Computed values

Formula	Case	Method	Remark	Quadrupole coupling C_Q of ¹¹⁵In [MHz]	Field-gradient asymmetry η
a-InGaO (In:Ga = 3:1)	In atom (bonded to 6 O; 3.17 Å from the defect) at interstitial H (charge +1; as a hydroxyl; nearest metals In at 2.6 Å, In at 2.7 Å, In at 2.8 Å, In at 2.9 Å and In at 3.0 Å)	r2SCAN	such values missed their lab check, which had only other elements; a learned potential made the glass; includes a lasting rearrangement of the glass	175	0.18